First-principles data

Formula & Symmetry & Method & Effective mass of electrons [mₑ] \\
\hline
CsPdBr3 & C2/c & HSE06 & 0.84 \\